NbTe$_4$ (space group P4/mcc), electrons in the conduction band
functional: HSE06+SOC
highest power factor over relaxation time (300 K): 0.55 ×10¹⁰ W/(m K² s)
highest power factor over relaxation time (600 K): 1.6 ×10¹⁰ W/(m K² s)
highest power factor over relaxation time (900 K): 2.7 ×10¹⁰ W/(m K² s)